First-principles data

Compound  System  Theory  Highest harmonic frequency [cm^-1]
[Ta(C<sub>6</sub>H<sub>5</sub>O)(OH)<sub>5</sub>]⁻(aq)  octahedral, singlet, ligand bound by 1 phenolic O; ligand, in any protonation state: phenolate  B3LYP-D4/C-PCM with no outer waters  3825
aqueous [TeF3(OH)2]⁻  distorted square pyramidal, singlet  B3LYP-D4/C-PCM with no outer waters  3748
[VCl<sub>5</sub>(H<sub>2</sub>O)]⁻(aq)  octahedrally coordinated, doublet spin state  B3LYP-D4/C-PCM with no outer waters  3804
[Rh(NH<sub>3</sub>)<sub>3</sub>(H<sub>2</sub>O)<sub>3</sub>]3+ in water  octahedral coordination, spin singlet  B3LYP-D4/C-PCM with no outer waters  3787
[Ru(C<sub>5</sub>H<sub>7</sub>O<sub>2</sub>)<sub>2</sub>(H<sub>2</sub>O)<sub>2</sub>]⁺ in aqueous solution  octahedral, doublet, ligand bound by 4 carbonyl O; ligand, in any protonation state: acetylacetonate  B3LYP-D4/C-PCM with no outer waters  3796
aqueous [Pd(C2H8N2)2]²⁺  square planar, singlet, ligand bound by 4 amine N; ligand, in any protonation state: ethylenediamine  B3LYP-D4/C-PCM with no outer waters  3528
[Zr(C<sub>2</sub>O<sub>4</sub>)<sub>2</sub>(OH)(H<sub>2</sub>O)<sub>3</sub>]⁻(aq)  dodecahedral, singlet, ligand bound by 4 carboxyl O; ligand, in any protonation state: oxalate  B3LYP-D4/C-PCM with no outer waters  3827
[Ru(NH<sub>3</sub>)<sub>2</sub>(H<sub>2</sub>O)<sub>4</sub>]⁴⁺ in aqueous solution  octahedrally coordinated, triplet spin state  B3LYP-D4/C-PCM with no outer waters  3739
[TeF<sub>3</sub>(OH)](aq)  singlet, see-saw structure  B3LYP-D4/C-PCM with no outer waters  3690
[Ru(NO<sub>3</sub>)<sub>2</sub>(H<sub>2</sub>O)<sub>4</sub>](aq)  octahedral, singlet, ligand bound by 2 O; ligand, in any protonation state: nitrate  B3LYP-D4/C-PCM with no outer waters  3798
[Ag(C<sub>5</sub>H<sub>7</sub>O<sub>2</sub>)(OH)]⁻(aq)  linear, singlet, ligand bound by 1 C; ligand, in any protonation state: acetylacetonate  B3LYP-D4/C-PCM with no outer waters  3800
aqueous [AsO2(C2O4)(OH)]²⁻  distorted tetrahedral, singlet, ligand bound by 1 carboxyl O; ligand, in any protonation state: oxalate  B3LYP-D4/C-PCM with no outer waters  3736